Simulation summary

1. Sr2AgO6I (space group Fm-3m): PBE ΔEf -1.31 eV per atom
2. V₂HfGeSi (space group Pbcm): PBE ΔEf -0.47 eV per atom
3. Ge11Si3 (space group Cm): PET-OMAD-S (machine-learned potential) ΔEf 0.01 eV per atom
4. Sn₃CGe₂ (space group I4̄m2): PET-OMAD-S (machine-learned potential) ΔEf 0.44 eV per atom
5. AlGaIn₃As₅ (space group Cm): LAK (remark: doubtful: it includes the strain energy of another functional's geometry) ΔEf -0.47 eV per atom
6. In3B5N8 (space group P3m1): PET-OMat-S (machine-learned potential) (remark: doubtful: it includes the strain energy of another functional's geometry) ΔEf 0.16 eV per atom
7. Al₈CoLu₂ (space group P4/mmm): r2SCAN (remark: doubtful: it includes the strain energy of another functional's geometry) ΔEf -0.46 eV per atom
8. CdSiP₂ (space group P3m1): r2SCAN+rVV10 ΔEf -0.03 eV per atom; vs experiment: CdSiP2 (I-42d): formation enthalpy -108.8 kJ/mol